Simulation summary

AlBN2 (No. 156), H_i⁰ center, biaxially strained by -1% in the (0001) plane, supercell of 36 atoms, pure-element chemical potentials; PBEsol; formation energy: 1.93 eV
Pb3S2Se (No. 164), Pb_Se⁰ center, 36-atom supercell, referenced to the pure elements; PBE (remark: doubtful: it includes the strain energy of another functional's geometry); formation energy: 3.17 eV
GaAl6 (C2/m), neutral Al vacancy (next to 12 Al), 35-atom cell, Al-rich; MACE-MPA-0 (machine-learned potential); formation energy: 0.67 eV
ordered AlP0.5As0.5 (No. 156), Va_Al⁰ center (site 5 of 6), 48-atom supercell, referenced to the pure elements; MACE-MPA-0 (machine-learned potential); formation energy: 4.16 eV
ordered Zr0.25Ti0.75O2 (No. 3), Ti_i⁰ center, 24-atom supercell, referenced to the pure elements; MACE-MPA-0 (machine-learned potential); formation energy: -0.27 eV
TaNb2VC3 (R3m), neutral Ta vacancy, 28-atom cell, from the pure elements; PBEsol (remark: doubtful: it includes the strain energy of another functional's geometry); formation energy: 5.70 eV
lanthanum lutetium oxide La3LuO6 (No. 8), Lu_i⁰ center, 30-atom supercell, referenced to the pure elements; WC (remark: doubtful: it includes the strain energy of another functional's geometry); formation energy: 4.65 eV
ordered Sn0.0625Ge0.5625Si0.375 (No. 156), Va_Ge⁰ center (site 8 of 9), 48-atom supercell, referenced to the pure elements; rev-vdW-DF2 (remark: doubtful: it includes the strain energy of another functional's geometry); formation energy: 2.54 eV
ordered In0.25Ga0.75As (No. 38), Va_Ga⁰ center (site 2 of 2), 32-atom supercell, referenced to the pure elements; PBE; formation energy: 3.16 eV
ordered Ta0.5Nb0.5P (No. 44), Va_Nb⁰ center, 36-atom supercell, referenced to the pure elements; PBEsol (remark: doubtful); formation energy: 4.84 eV
NiTeSe (P3m1), neutral Te vacancy, 27-atom cell, from the pure elements; PET-OMat-S (machine-learned potential) (remark: doubtful: it includes the strain energy of another functional's geometry); formation energy: 0.81 eV
InGaN2 (P3m1), neutral Li interstitial, under +1% of biaxial strain in the (0001) plane (on the ordered crystal's own axes), 36-atom cell, from the pure elements; LDA (remark: doubtful: it includes the strain energy of another functional's geometry); formation energy: 0.29 eV
ordered Mg0.5Zn0.5O (No. 160), Va_Zn⁰ center, 28-atom supercell, referenced to the pure elements; PBEsol+D3(BJ); formation energy: 6.61 eV
Zn4GeSiO8 (I-4), neutral Zn interstitial, 28-atom cell, from the pure elements; LDA; formation energy: 2.46 eV
ordered PbZr0.5Ti0.5O3 (No. 6), Ti_i⁰ center, 30-atom supercell, referenced to the pure elements; PBEsol; formation energy: 1.34 eV
beta-NaFeO2-type MgSiN2, Va_Mg⁰ center, 32-atom supercell, referenced to the pure elements; PET-OMat-S (machine-learned potential); formation energy: 5.93 eV
ordered Sc0.4In0.4Al0.2N (No. 160), Al_Sc⁰ center (site 2 of 2), 40-atom supercell, referenced to the pure elements; r2SCAN; formation energy: 2.16 eV
magnesium indium arsenide Mg10InAs (No. 38), Va_Mg⁰ center (site 3 of 7), 36-atom supercell, referenced to the pure elements; PBEsol; formation energy: 0.51 eV
marcasite FeS2 (No. 58), Cu_i⁰ center, supercell of 24 atoms, under iron-rich conditions; WC (remark: doubtful: it includes the strain energy of another functional's geometry); formation energy: 3.03 eV
Sb2Te3 (No. 166), Te_Sb⁰ center, (0001) biaxial strain ε = -1%, 35-atom cell, Sb-rich limit; PET-OMat-S+D3(BJ) (machine-learned potential); formation energy: 0.92 eV
ordered Sn0.25Si0.25Ge0.5 (No. 1), Ge_Si⁰ center (site 3 of 3), 24-atom supercell, referenced to the pure elements; RPBE (remark: doubtful: it includes the strain energy of another functional's geometry); formation energy: 0.01 eV
alpha′-InAg3 (No. 221), In_i⁰ center, supercell of 32 atoms, under indium-rich conditions; r2SCAN (remark: doubtful: it includes the strain energy of another functional's geometry); formation energy: 1.37 eV
ReO3-type AlF3, H_i⁰ center, supercell of 32 atoms, under aluminum-rich conditions; PBEsol; formation energy: 2.49 eV
calcium copper phosphide CaCuP (No. 194), Va_Ca⁰ center, 24-atom supercell, referenced to the pure elements; r2SCAN; formation energy: 3.66 eV
cobalt nickel silicide CoNiSi4 (No. 166), Ni_i⁰ center, 24-atom supercell, referenced to the pure elements; PET-OMat-S (machine-learned potential); formation energy: 0.27 eV
RuAl2 intermetallic (No. 139), Va_Ru⁰ center, supercell of 27 atoms, under aluminum-rich conditions; MACE-MPA-0 (machine-learned potential); formation energy: 0.62 eV
Al3NO3 (No. 166), N_i⁰ center, 28-atom supercell, referenced to the pure elements; SCAN (remark: doubtful: it includes the strain energy of another functional's geometry); formation energy: 5.54 eV
rutile-type ZrO2, Va_Zr⁰ center, supercell of 24 atoms, under oxygen-rich conditions; r²SCAN+rVV10 (remark: doubtful: it includes the strain energy of another functional's geometry); formation energy: 6.60 eV
CdI2-type PtSe2, Va_Pt⁰ center, supercell of 27 atoms, under platinum-rich conditions; PBE+D3(BJ); formation energy: 2.21 eV
ordered W0.5Mo0.5S0.25Se1.75 (No. 156), S_W⁰ center (site 2 of 2), 36-atom supercell, referenced to the pure elements; MACE-MPA-0 (machine-learned potential) (remark: doubtful: it includes the strain energy of another functional's geometry); formation energy: 4.01 eV
ordered Hf0.5Ti0.5N (No. 123), Va_Ti⁰ center, 32-atom supercell, referenced to the pure elements; BLYP (remark: doubtful: it includes the strain energy of another functional's geometry); formation energy: 1.58 eV
IrCoCu2Al4 (Cmm2), neutral Co-on-Al antisite (site 2 of 3), 32-atom cell, from the pure elements; MACE-MPA-0 (machine-learned potential); formation energy: 1.78 eV